Computed values

Within r2SCAN+U, a (11-20) slab of LN-type zinc metatitanate is found to have a cation-site NH3 adsorption energy of -1.41 eV.

A (010) slab of PtHfO4 (space group Cmmm) (on: cation) was studied in r2SCAN, where its cation-site NH3 adsorption energy equals -1.49 eV.

A (10-1) slab of Al4SnO8 (space group P-1) (on: cation) was studied in r2SCAN (remark: with the NH3 split), where its cation-site NH3 adsorption energy equals -1.31 eV.

Within r2SCAN, a (711) slab of BIT (space group Cc) is found to have a cation-site NH3 adsorption energy of -1.29 eV.

Within r2SCAN, a (112) slab of LuRhO3 perovskite (on: cation) is found to have a cation-site NH3 adsorption energy of -2.06 eV.

Within r2SCAN, the (011) surface of AgTiNbO5 (space group P21/m) (on: cation) is found to have a cation-site NH3 adsorption energy of -1.05 eV.

A (100) slab of Li2GaRhTi2O8 (space group P43212) was studied in r2SCAN, where its cation-site NH3 adsorption energy equals -1.66 eV.

Within r2SCAN, the (0001) surface of Ga3RhO6 (space group R-3) is found to have a cation-site NH3 adsorption energy of -0.95 eV.

Within r2SCAN, a (11-1) slab of monoclinic zirconium(IV) oxide is found to have a cation-site NH3 adsorption energy of -1.12 eV.

Within r2SCAN+U, a (100) slab of V4O9 (space group C2/c) (on: cation) is found to have a cation-site NH3 adsorption energy of -1.65 eV.

A (011) slab of magnesium chromate(VI) (space group Cmcm) (on: cation) was studied in r2SCAN+U, where its cation-site NH3 adsorption energy equals -1.15 eV.

Within r2SCAN+U, the (11-20) surface of Fe2SiO4 (space group R-3) (on: cation) is found to have a cation-site NH3 adsorption energy of -1.36 eV.

The (100) surface of Cr2IrNb3O12 (space group I41md) (on: cation) was studied in r2SCAN+U, where its cation-site NH3 adsorption energy equals -2.62 eV.

Within r2SCAN, a (133) slab of Ce4PdO9 (space group Fmmm) is found to have a cation-site NH3 adsorption energy of -1.93 eV.

A (103) slab of dititanium trioxide (space group Immm) (on: cation) was studied in r2SCAN+U, where its cation-site NH3 adsorption energy equals -1.05 eV.

Within r2SCAN, the (010) surface of ZrTi3O8 (space group P2/c) is found to have a cation-site NH3 adsorption energy of -1.37 eV.